First-principles data

Mn3Fe (space group Cmmm) was studied in DFT-r2SCAN, where its per-atom electron population of the occupied Mn(3d) states equals 5.7, its EF-referenced center of mass of the occupied Mn 3d partial DOS equals -2.48 eV, its per-atom electron population of the occupied Fe(3d) states equals 6.7 and its EF-referenced center of mass of the occupied Fe 3d partial DOS equals -2.73 eV. Within r²SCAN+rVV10, C7H3AgN2O2S (space group P2_1/c) is found to have a per-atom electron population of the occupied N(2p) states of 3.2, an occupied N 2p band center relative to the valence band maximum of -5.23 eV, a per-atom electron population of the occupied H(1s) states of 0.7, an occupied H 1s band center relative to the valence band maximum of -6.15 eV, a per-atom electron population of the occupied S(3p) states of 3.5 and an occupied S 3p band center relative to the valence band maximum of -4.23 eV. Within r²SCAN+rVV10, Sr3InBi3 (space group Pnma) is found to have a per-atom electron population of the occupied In(5s) states of 1.2, an EF-referenced center of mass of the occupied In 5s partial DOS of -5.97 eV, a per-atom electron population of the occupied In(5p) states of 2.0, a per-atom electron population of the occupied Bi(6s) states of 1.8, an EF-referenced center of mass of the occupied Bi 6s partial DOS of -10.57 eV and a per-atom electron population of the occupied Bi(6p) states of 4.4. Within DFT-r2SCAN, Y2CuAl3 (space group P63/mmc) is found to have a per-atom electron population of the occupied Y(4d) states of 2.2, an EF-referenced center of mass of the occupied Y 4d partial DOS of -1.94 eV, a per-atom electron population of the occupied Cu(3d) states of 9.7, an EF-referenced center of mass of the occupied Cu 3d partial DOS of -3.30 eV, a per-atom electron population of the occupied Al(3p) states of 2.4 and an EF-referenced center of mass of the occupied Al 3p partial DOS of -2.91 eV. DyMg3 (space group Fm-3m) was studied in DFT-r2SCAN, where its per-atom electron population of the occupied Dy(5d) states equals 3.2 and its EF-referenced center of mass of the occupied Dy 5d partial DOS equals -1.43 eV. Within DFT-r2SCAN, Ti4Ru7Ge6 (space group Im-3m) is found to have a per-atom electron population of the occupied Ge(4p) states of 2.9 and an EF-referenced center of mass of the occupied Ge 4p partial DOS of -3.70 eV. La3Al4Ge6 (space group P-3m1) was studied in DFT-r2SCAN, where its per-atom electron population of the occupied Ge(4s) states equals 1.3, its EF-referenced center of mass of the occupied Ge 4s partial DOS equals -9.14 eV, its per-atom electron population of the occupied Ge(4p) states equals 3.0 and its EF-referenced center of mass of the occupied Ge 4p partial DOS equals -3.37 eV. Within r²SCAN+rVV10, NaLi2Tl3Br6 (space group C2/m) is found to have a per-atom electron population of the occupied Tl(6s) states of 1.9, an occupied Tl 6s band center relative to the valence band maximum of -3.91 eV, a per-atom electron population of the occupied Tl(6p) states of 0.9, a per-atom electron population of the occupied Br(4p) states of 5.5 and an occupied Br 4p band center relative to the valence band maximum of -1.99 eV. Within DFT-r2SCAN, ZrNi2B2 (space group Cmc21) is found to have a per-atom electron population of the occupied Zr(4d) states of 3.0, an EF-referenced center of mass of the occupied Zr 4d partial DOS of -3.01 eV, a per-atom electron population of the occupied Ni(3d) states of 8.7, an EF-referenced center of mass of the occupied Ni 3d partial DOS of -2.55 eV, a per-atom electron population of the occupied B(2p) states of 2.7 and an EF-referenced center of mass of the occupied B 2p partial DOS of -4.02 eV. In5GaSn2 (space group Pbam) was studied in DFT-r2SCAN, where its per-atom electron population of the occupied In(5s) states equals 1.3, its EF-referenced center of mass of the occupied In 5s partial DOS equals -4.44 eV, its per-atom electron population of the occupied In(5p) states equals 1.7, its EF-referenced center of mass of the occupied In 5p partial DOS equals -3.78 eV, its per-atom electron population of the occupied Ga(4s) states equals 1.4 and its EF-referenced center of mass of the occupied Ga 4s partial DOS equals -5.24 eV. SrRhPdP2 (space group I-4m2) was studied in DFT-r2SCAN, where its per-atom electron population of the occupied Rh(4d) states equals 8.5, its EF-referenced center of mass of the occupied Rh 4d partial DOS equals -2.72 eV, its per-atom electron population of the occupied Pd(4d) states equals 9.3, its EF-referenced center of mass of the occupied Pd 4d partial DOS equals -3.83 eV, its per-atom electron population of the occupied P(3p) states equals 3.8 and its EF-referenced center of mass of the occupied P 3p partial DOS equals -4.57 eV. La4RhSb (space group C2/c) was studied in DFT-r2SCAN, where its per-atom electron population of the occupied La(5d) states equals 2.2, its EF-referenced center of mass of the occupied La 5d partial DOS equals -1.66 eV, its per-atom electron population of the occupied La(4f) states equals 0.2, its EF-referenced center of mass of the occupied La 4f partial DOS equals -1.61 eV, its per-atom electron population of the occupied Rh(4d) states equals 8.2 and its EF-referenced center of mass of the occupied Rh 4d partial DOS equals -2.74 eV. Within DFT-r2SCAN, Li2PbRh2O6 (space group C2/m) is found to have a per-atom electron population of the occupied Pb(6s) states of 1.2, an occupied Pb 6s band center relative to the valence band maximum of -6.94 eV, a per-atom electron population of the occupied Pb(6p) states of 0.8, an occupied Pb 6p band center relative to the valence band maximum of -5.07 eV, a per-atom electron population of the occupied Rh(4d) states of 7.3 and an occupied Rh 4d band center relative to the valence band maximum of -2.37 eV. Within r²SCAN+rVV10, C10H4S4 (space group C222_1) is found to have a per-atom electron population of the occupied C(2p) states of 3.1, a per-atom electron population of the occupied H(1s) states of 0.7, an occupied H 1s band center relative to the valence band maximum of -6.79 eV, a per-atom electron population of the occupied S(3p) states of 3.9 and an occupied S 3p band center relative to the valence band maximum of -4.25 eV. Within DFT-r2SCAN, Ag2GaAl3 (space group P21/m) is found to have a per-atom electron population of the occupied Ag(4d) states of 9.7, an EF-referenced center of mass of the occupied Ag 4d partial DOS of -5.93 eV, a per-atom electron population of the occupied Ga(4s) states of 1.2, an EF-referenced center of mass of the occupied Ga 4s partial DOS of -6.39 eV, a per-atom electron population of the occupied Ga(4p) states of 2.2 and an EF-referenced center of mass of the occupied Ga 4p partial DOS of -3.92 eV. Within DFT-r2SCAN, La3NiAg (space group C2/m) is found to have a per-atom electron population of the occupied Ag(4d) states of 9.7 and an EF-referenced center of mass of the occupied Ag 4d partial DOS of -5.13 eV. BaRhIrCu (space group R3m) was studied in DFT-r2SCAN, where its per-atom electron population of the occupied Ba(5p) states equals 6.0, its EF-referenced center of mass of the occupied Ba 5p partial DOS equals -13.61 eV, its per-atom electron population of the occupied Rh(4d) states equals 8.4, its EF-referenced center of mass of the occupied Rh 4d partial DOS equals -2.80 eV, its per-atom electron population of the occupied Ir(5d) states equals 8.1 and its EF-referenced center of mass of the occupied Ir 5d partial DOS equals -2.67 eV. stannite copper cadmium tin sulfide was studied in DFT-r2SCAN, where its per-atom electron population of the occupied Cu(3d) states equals 9.8, its occupied Cu 3d band center relative to the valence band maximum equals -1.77 eV, its per-atom electron population of the occupied Cd(4d) states equals 10, its occupied Cd 4d band center relative to the valence band maximum equals -8.96 eV, its per-atom electron population of the occupied Sn(5s) states equals 1.2 and its occupied Sn 5s band center relative to the valence band maximum equals -9.16 eV. LaCoSb2 (space group I4/mmm) was studied in DFT-r2SCAN, where its per-atom electron population of the occupied La(5d) states equals 2.2, its EF-referenced center of mass of the occupied La 5d partial DOS equals -2.69 eV, its per-atom electron population of the occupied La(4f) states equals 0.2, its EF-referenced center of mass of the occupied La 4f partial DOS equals -1.48 eV, its per-atom electron population of the occupied Co(3d) states equals 7.9 and its EF-referenced center of mass of the occupied Co 3d partial DOS equals -1.99 eV. Within DFT-r2SCAN, Ba3InTe2O9 (space group P-3m1) is found to have a per-atom electron population of the occupied Ba(5p) states of 5.9, an EF-referenced center of mass of the occupied Ba 5p partial DOS of -13.30 eV, a per-atom electron population of the occupied In(5s) states of 0.6, an EF-referenced center of mass of the occupied In 5s partial DOS of -6.96 eV, a per-atom electron population of the occupied In(5p) states of 0.7 and an EF-referenced center of mass of the occupied In 5p partial DOS of -5.75 eV. La2Pd5Zn4 (space group Fmmm) was studied in DFT-r2SCAN, where its per-atom electron population of the occupied Zn(3d) states equals 10 and its EF-referenced center of mass of the occupied Zn 3d partial DOS equals -7.44 eV. Within DFT-r2SCAN, Gd2Sc2Tl2O (space group I4/mmm) is found to have a per-atom electron population of the occupied Tl(6s) states of 1.3, an EF-referenced center of mass of the occupied Tl 6s partial DOS of -7.11 eV, a per-atom electron population of the occupied Tl(6p) states of 2.7, an EF-referenced center of mass of the occupied Tl 6p partial DOS of -1.55 eV, a per-atom electron population of the occupied O(2p) states of 4.9 and an EF-referenced center of mass of the occupied O 2p partial DOS of -6.18 eV. Within DFT-r2SCAN, pseudobrookite-type aluminum titanate is found to have a per-atom electron population of the occupied Al(3p) states of 0.6, an occupied Al 3p band center relative to the valence band maximum of -3.79 eV, a per-atom electron population of the occupied Ti(3d) states of 1.9, an occupied Ti 3d band center relative to the valence band maximum of -3.27 eV, a per-atom electron population of the occupied O(2p) states of 5.1 and an occupied O 2p band center relative to the valence band maximum of -2.56 eV. K2Cu3Ge5O14 (space group P-1) was studied in r²SCAN+U, where its per-atom electron population of the occupied K(3p) states equals 6.0, its occupied K 3p band center relative to the valence band maximum equals -12.50 eV, its per-atom electron population of the occupied Cu(3d) states equals 9.2, its occupied Cu 3d band center relative to the valence band maximum equals -3.24 eV, its per-atom electron population of the occupied Ge(4s) states equals 0.6 and its occupied Ge 4s band center relative to the valence band maximum equals -8.21 eV. TlAlP2O7 (space group P2_1/c) was studied in DFT-r2SCAN, where its per-atom electron population of the occupied P(3p) states equals 1.1, its occupied P 3p band center relative to the valence band maximum equals -5.55 eV, its per-atom electron population of the occupied O(2p) states equals 5.0 and its occupied O 2p band center relative to the valence band maximum equals -3.05 eV. Within r²SCAN+U, SrCuAs2O7 (space group P2_1/c) is found to have a per-atom electron population of the occupied Cu(3d) states of 9.2, an occupied Cu 3d band center relative to the valence band maximum of -2.92 eV, a per-atom electron population of the occupied As(4s) states of 0.5, an occupied As 4s band center relative to the valence band maximum of -8.59 eV, a per-atom electron population of the occupied As(4p) states of 1.2 and an occupied As 4p band center relative to the valence band maximum of -4.75 eV. CoNiZnGe (space group F-43m) was studied in DFT-r2SCAN, where its per-atom electron population of the occupied Co(3d) states equals 8.0, its EF-referenced center of mass of the occupied Co 3d partial DOS equals -2.27 eV, its per-atom electron population of the occupied Ni(3d) states equals 9.0, its EF-referenced center of mass of the occupied Ni 3d partial DOS equals -2.38 eV, its per-atom electron population of the occupied Zn(3d) states equals 10 and its EF-referenced center of mass of the occupied Zn 3d partial DOS equals -7.91 eV. Pd5Bi (space group Cmme) was studied in DFT-r2SCAN, where its per-atom electron population of the occupied Pd(4d) states equals 9.4, its EF-referenced center of mass of the occupied Pd 4d partial DOS equals -2.51 eV, its per-atom electron population of the occupied Bi(6s) states equals 1.7, its EF-referenced center of mass of the occupied Bi 6s partial DOS equals -11.50 eV, its per-atom electron population of the occupied Bi(6p) states equals 3.0 and its EF-referenced center of mass of the occupied Bi 6p partial DOS equals -4.48 eV. Within DFT-r2SCAN, CaBe2Ge2-type HoIr2Si2 is found to have a per-atom electron population of the occupied Ho(5d) states of 2.1, an EF-referenced center of mass of the occupied Ho 5d partial DOS of -3.09 eV, a per-atom electron population of the occupied Ir(5d) states of 8.1, an EF-referenced center of mass of the occupied Ir 5d partial DOS of -3.54 eV, a per-atom electron population of the occupied Si(3p) states of 2.8 and an EF-referenced center of mass of the occupied Si 3p partial DOS of -4.39 eV. Within r²SCAN+rVV10, PdPtBi4 (space group P4/mmm) is found to have a per-atom electron population of the occupied Bi(6p) states of 3.1 and an EF-referenced center of mass of the occupied Bi 6p partial DOS of -3.32 eV. Zr2RhGe (space group Pmc21) was studied in DFT-r2SCAN, where its per-atom electron population of the occupied Ge(4p) states equals 3.1 and its EF-referenced center of mass of the occupied Ge 4p partial DOS equals -3.20 eV. NpPuBr5 (space group P21/m) was studied in r²SCAN+rVV10, where its per-atom electron population of the occupied Br(4p) states equals 5.2 and its occupied Br 4p band center relative to the valence band maximum equals -4.46 eV.